Q: What does r²SCAN, harmonic give for Pd2AuCd (P4/mmm)?
A: The minimum optical phonon frequency at q = 0 (r2SCAN, imaginary given as negative) is 76 cm-1, the maximum Γ-point phonon frequency ω_max (r²SCAN, no non-analytic term correction) is 183 cm-1, the r2SCAN minimum phonon frequency ω_min over cell-doubling modes (< 0 if imaginary) is 44 cm-1, the r²SCAN minimum phonon frequency (negative if imaginary, otherwise set to 0) is 0 cm-1, the maximum phonon energy ħω_max (r²SCAN) is 187 cm-1 and the average phonon frequency (r2SCAN) is 117 cm-1.

Task: estimate the r²SCAN, harmonic result for TaCu3 (P4/nmm).
Answer: minimum optical phonon frequency at q = 0 (r2SCAN, imaginary given as negative) 67 cm-1, maximum Γ-point phonon frequency ω_max (r²SCAN, no non-analytic term correction) 247 cm-1, r2SCAN minimum phonon frequency ω_min over cell-doubling modes (< 0 if imaginary) 32 cm-1, r²SCAN minimum phonon frequency (negative if imaginary, otherwise set to 0) 0 cm-1, maximum phonon energy ħω_max (r²SCAN) 247 cm-1 and average phonon frequency (r2SCAN) 156 cm-1

Q: What does harmonic phonons (r²SCAN, with PBEsol+U's Born charges) give for NaFeS2 (C2/c)?
A: The minimum optical phonon frequency at q = 0 (r2SCAN, imaginary given as negative) is 49 cm-1, the maximum Γ-point phonon frequency ω_max (r²SCAN, no non-analytic term correction) is 387 cm-1, the r2SCAN minimum phonon frequency ω_min over cell-doubling modes (< 0 if imaginary) is 17 cm-1, the r²SCAN minimum phonon frequency (negative if imaginary, otherwise set to 0) is 0 cm-1, the maximum phonon energy ħω_max (r²SCAN) is 399 cm-1 and the average phonon frequency (r2SCAN) is 194 cm-1.

Q: What does r²SCAN, harmonic give for Ni4CuBe8 (R-3m)?
A: The minimum optical phonon frequency at q = 0 (r2SCAN, imaginary given as negative) is 103 cm-1, the maximum Γ-point phonon frequency ω_max (r²SCAN, no non-analytic term correction) is 602 cm-1, the r2SCAN minimum phonon frequency ω_min over cell-doubling modes (< 0 if imaginary) is 54 cm-1, the r²SCAN minimum phonon frequency (negative if imaginary, otherwise set to 0) is 0 cm-1, the maximum phonon energy ħω_max (r²SCAN) is 608 cm-1 and the average phonon frequency (r2SCAN) is 365 cm-1.

Task: estimate the r²SCAN+rVV10, harmonic result for Ti3Ru2OsP3 (Amm2).
Answer: minimum optical phonon frequency at q = 0 (r2SCAN, imaginary given as negative) 59 cm-1, maximum Γ-point phonon frequency ω_max (r²SCAN, no non-analytic term correction) 416 cm-1, r2SCAN minimum phonon frequency ω_min over cell-doubling modes (< 0 if imaginary) 37 cm-1, r²SCAN minimum phonon frequency (negative if imaginary, otherwise set to 0) 0 cm-1, maximum phonon energy ħω_max (r²SCAN) 440 cm-1 and average phonon frequency (r2SCAN) 234 cm-1

Q: What does r²SCAN, harmonic give for PbThMo10Re2Se6S10 (P-1) (element: Th)?
A: The minimum optical phonon frequency at q = 0 (r2SCAN, imaginary given as negative) is 23 cm-1, the maximum Γ-point phonon frequency ω_max (r²SCAN, no non-analytic term correction) is 448 cm-1, the r2SCAN minimum phonon frequency ω_min over cell-doubling modes (< 0 if imaginary) is 19 cm-1, the r²SCAN minimum phonon frequency (negative if imaginary, otherwise set to 0) is 0 cm-1, the maximum phonon energy ħω_max (r²SCAN) is 450 cm-1 and the average phonon frequency (r2SCAN) is 224 cm-1.

Task: estimate the r²SCAN+rVV10, harmonic result for Gd2CoIrB4 (P21/m).
Answer: minimum optical phonon frequency at q = 0 (r2SCAN, imaginary given as negative) 104 cm-1, maximum Γ-point phonon frequency ω_max (r²SCAN, no non-analytic term correction) 926 cm-1, r2SCAN minimum phonon frequency ω_min over cell-doubling modes (< 0 if imaginary) 73 cm-1, r²SCAN minimum phonon frequency (negative if imaginary, otherwise set to 0) 0 cm-1, maximum phonon energy ħω_max (r²SCAN) 929 cm-1 and average phonon frequency (r2SCAN) 363 cm-1

Task: estimate the r²SCAN, harmonic result for TiIr2Zn (Fm-3m) (element: Zn).
Answer: minimum optical phonon frequency at q = 0 (r2SCAN, imaginary given as negative) 170 cm-1, maximum Γ-point phonon frequency ω_max (r²SCAN, no non-analytic term correction) 253 cm-1, r2SCAN minimum phonon frequency ω_min over cell-doubling modes (< 0 if imaginary) 92 cm-1, r²SCAN minimum phonon frequency (negative if imaginary, otherwise set to 0) 0 cm-1, maximum phonon energy ħω_max (r²SCAN) 337 cm-1 and average phonon frequency (r2SCAN) 181 cm-1

Q: What does r²SCAN+rVV10, harmonic give for TcGa2Sn (P21/c)?
A: The minimum optical phonon frequency at q = 0 (r2SCAN, imaginary given as negative) is 59 cm-1, the maximum Γ-point phonon frequency ω_max (r²SCAN, no non-analytic term correction) is 297 cm-1, the r2SCAN minimum phonon frequency ω_min over cell-doubling modes (< 0 if imaginary) is 53 cm-1, the r²SCAN minimum phonon frequency (negative if imaginary, otherwise set to 0) is 0 cm-1, the maximum phonon energy ħω_max (r²SCAN) is 330 cm-1 and the average phonon frequency (r2SCAN) is 163 cm-1.

Q: What does r²SCAN, harmonic give for Sn4WO11 (P-1)?
A: The minimum optical phonon frequency at q = 0 (r2SCAN, imaginary given as negative) is 61 cm-1, the maximum Γ-point phonon frequency ω_max (r²SCAN, no non-analytic term correction) is 943 cm-1, the r2SCAN minimum phonon frequency ω_min over cell-doubling modes (< 0 if imaginary) is 31 cm-1, the r²SCAN minimum phonon frequency (negative if imaginary, otherwise set to 0) is 0 cm-1, the maximum phonon energy ħω_max (r²SCAN) is 961 cm-1 and the average phonon frequency (r2SCAN) is 393 cm-1.

Q: What does r²SCAN+rVV10, harmonic give for CdGa2SnP4 (I-4)?
A: The minimum optical phonon frequency at q = 0 (r2SCAN, imaginary given as negative) is 75 cm-1, the maximum Γ-point phonon frequency ω_max (r²SCAN, no non-analytic term correction) is 379 cm-1, the r2SCAN minimum phonon frequency ω_min over cell-doubling modes (< 0 if imaginary) is 58 cm-1, the r²SCAN minimum phonon frequency (negative if imaginary, otherwise set to 0) is 0 cm-1, the maximum phonon energy ħω_max (r²SCAN) is 392 cm-1 and the average phonon frequency (r2SCAN) is 226 cm-1.

Q: What does r²SCAN, harmonic give for hexagonal tantalum disilicide?
A: The minimum optical phonon frequency at q = 0 (r2SCAN, imaginary given as negative) is 112 cm-1, the maximum Γ-point phonon frequency ω_max (r²SCAN, no non-analytic term correction) is 412 cm-1, the r2SCAN minimum phonon frequency ω_min over cell-doubling modes (< 0 if imaginary) is 83 cm-1, the r²SCAN minimum phonon frequency (negative if imaginary, otherwise set to 0) is 0 cm-1, the maximum phonon energy ħω_max (r²SCAN) is 417 cm-1 and the average phonon frequency (r2SCAN) is 261 cm-1.

Task: estimate the r²SCAN, harmonic result for TlBiHf2(BO3)4 (P-1).
Answer: minimum optical phonon frequency at q = 0 (r2SCAN, imaginary given as negative) 23 cm-1, maximum Γ-point phonon frequency ω_max (r²SCAN, no non-analytic term correction) 1378 cm-1, r2SCAN minimum phonon frequency ω_min over cell-doubling modes (< 0 if imaginary) -64 cm-1, r²SCAN minimum phonon frequency (negative if imaginary, otherwise set to 0) -64 cm-1 and maximum phonon energy ħω_max (r²SCAN) 1429 cm-1

Task: estimate the r²SCAN, harmonic result for Ti2Fe2Ir2ZnSi (R-3m) (element: Zn).
Answer: minimum optical phonon frequency at q = 0 (r2SCAN, imaginary given as negative) 133 cm-1, maximum Γ-point phonon frequency ω_max (r²SCAN, no non-analytic term correction) 388 cm-1, r2SCAN minimum phonon frequency ω_min over cell-doubling modes (< 0 if imaginary) 71 cm-1, r²SCAN minimum phonon frequency (negative if imaginary, otherwise set to 0) 0 cm-1, maximum phonon energy ħω_max (r²SCAN) 429 cm-1 and average phonon frequency (r2SCAN) 230 cm-1

Task: estimate the r²SCAN, harmonic result for NiZn2 (Cmcm).
Answer: minimum optical phonon frequency at q = 0 (r2SCAN, imaginary given as negative) 98 cm-1, maximum Γ-point phonon frequency ω_max (r²SCAN, no non-analytic term correction) 243 cm-1, r2SCAN minimum phonon frequency ω_min over cell-doubling modes (< 0 if imaginary) 63 cm-1, r²SCAN minimum phonon frequency (negative if imaginary, otherwise set to 0) 0 cm-1, maximum phonon energy ħω_max (r²SCAN) 255 cm-1 and average phonon frequency (r2SCAN) 162 cm-1

Q: What does r²SCAN+rVV10, harmonic give for KWO3 (Pm-3m)?
A: The minimum optical phonon frequency at q = 0 (r2SCAN, imaginary given as negative) is 198 cm-1, the maximum Γ-point phonon frequency ω_max (r²SCAN, no non-analytic term correction) is 618 cm-1, the r2SCAN minimum phonon frequency ω_min over cell-doubling modes (< 0 if imaginary) is 102 cm-1, the r²SCAN minimum phonon frequency (negative if imaginary, otherwise set to 0) is 0 cm-1, the maximum phonon energy ħω_max (r²SCAN) is 840 cm-1 and the average phonon frequency (r2SCAN) is 357 cm-1.